At the HSE06 level, Pd_{Al} in wurtzite aluminium nitride (P6_3mc, no. 186) (charge +2, spin 1/2, about Cs symmetry, nucleus: Al with 4 N at 1.86 to 1.95 Å, 3.21 Å from the atom with the most spin, mean of 2 alike) shows a ²⁷Al nuclear quadrupole coupling constant (NQCC) of 7.11 MHz, an EFG asymmetry parameter η of 0.32, a net unpaired spin inside the atomic Voronoi polyhedron of 0.004 electrons, a Ns↑ − Ns↓ in the atom's PAW sphere of 0.001 electrons, a PAW-sphere p spin population of the atom of 0.002 electrons and a d-projected spin magnetization within the atom's PAW sphere of 0.001 electrons. According to r²SCAN on HSE06 geometries, Zn on Al's site next to Zn on Al's site in alpha-Al2O3 (R-3c) (charge 0, spin 1, about Ci symmetry, nucleus: Al with 6 O at 1.84 to 2.00 Å, 1.85 Å from the atom with the most spin, mean of 2 alike) (remark: HSE06, which gave the structure, may spread the hole too far) has a ²⁷Al nuclear quadrupole coupling constant (NQCC) of 2.66 MHz and a net unpaired spin inside the atomic Voronoi polyhedron of -0.004 electrons.